Calculated properties

compound; method; remark; result
lone Cr adatom at a step of Ag(100) whose edge runs along a close-packed row; PBEsol; the same calculation in r2SCAN+rVV10 missed its lab check on barriers; "hopping barrier on the upper terrace 0.528 eV; hopping barrier along the step's foot 0.345 eV; barrier for descending the step by a hop, from its upper edge 0.778 eV; Ehrlich-Schwoebel barrier by a hop (descent saddle less terrace saddle) 0.302 eV; barrier for descending the step by exchange, from its upper edge 0.450 eV; Ehrlich-Schwoebel barrier by exchange (descent saddle less terrace saddle) -0.026 eV"
single tin adatom at an A-type step, with its square microfacet, on Co(0001); RPBE; the same calculation in r2SCAN+rVV10 missed its lab check on barriers; "hopping barrier on the upper terrace 0.032 eV; hopping barrier along the step's foot 0.222 eV; barrier for descending the step by a hop, from its upper edge 0.484 eV; Ehrlich-Schwoebel barrier by a hop (descent saddle less terrace saddle) 0.452 eV; barrier for descending the step by exchange, from its upper edge 0.549 eV; Ehrlich-Schwoebel barrier by exchange (descent saddle less terrace saddle) 0.517 eV"
single iridium adatom at an A-type step, with its square microfacet, on Al(111); PBEsol; "the same calculation in r2SCAN+rVV10 missed its lab check on barriers; the adatom is metastable, as it's lower once it enters or rearranges the surface; it may sink or react before it hops"; "hopping barrier on the upper terrace 0.285 eV; hopping barrier along the step's foot 0.885 eV"
single cobalt adatom at an A-type step, with its square microfacet, on Os(0001); PBEsol; the same calculation in r2SCAN+rVV10 missed its lab check on barriers; "hopping barrier on the upper terrace 0.449 eV; hopping barrier along the step's foot 1.156 eV; barrier for descending the step by a hop, from its upper edge 0.697 eV; Ehrlich-Schwoebel barrier by a hop (descent saddle less terrace saddle) 0.192 eV"
single iron adatom at the B-type step edge, with its triangular microfacet, on iridium (111); r²SCAN+rVV10; this method missed its lab check on barriers; "hopping barrier on the upper terrace 0.260 eV; hopping barrier along the step's foot 0.630 eV; barrier for descending the step by a hop, from its upper edge 0.523 eV; Ehrlich-Schwoebel barrier by a hop (descent saddle less terrace saddle) 0.320 eV; barrier for descending the step by exchange, from its upper edge 0.775 eV; Ehrlich-Schwoebel barrier by exchange (descent saddle less terrace saddle) 0.573 eV"
a single Fe adatom at a close-packed step of Ni(100); r²SCAN+rVV10; this method missed its lab check on barriers; "hopping barrier on the upper terrace 0.717 eV; hopping barrier along the step's foot 0.469 eV; barrier for descending the step by a hop, from its upper edge 1.234 eV; Ehrlich-Schwoebel barrier by a hop (descent saddle less terrace saddle) 0.734 eV; barrier for descending the step by exchange, from its upper edge 0.793 eV; Ehrlich-Schwoebel barrier by exchange (descent saddle less terrace saddle) 0.293 eV"